Computed values

LAK on r2SCAN geometries run on amorphous InGaZnO4 quenched at 270 K/ps, O atom (bonded to 2 In, 1 Ga and 1 Zn; 3.41 Å from the defect) at an O vacancy holding one H (charge +1; as H on metal; the missing O was bonded to 2 In and 2 Zn; nearest metals Zn at 1.8 Å, Zn at 1.8 Å, In at 2.6 Å, In at 2.7 Å and Ga at 2.8 Å) (remark: such values missed their lab check; a learned potential made the glass) finished: quadrupole coupling C_Q of ¹⁷O = -1.86 MHz